* gaseous GaCl3(AsH3), name: (arsine)trichlorogallium: binary-encounter-Bethe (BEB) theory on Hartree-Fock orbitals with an ωB97M-V threshold (remark: not checked against measurements) ionization rate constant K_iz for Maxwellian electrons at T_e = 2 eV 2.7e-16 m³/s, ionization rate constant K_iz for Maxwellian electrons at T_e = 3 eV 2.7e-15 m³/s, ionization rate constant K_iz for Maxwellian electrons at T_e = 5 eV 2e-14 m³/s, ionization rate constant K_iz for Maxwellian electrons at T_e = 10 eV 1.1e-13 m³/s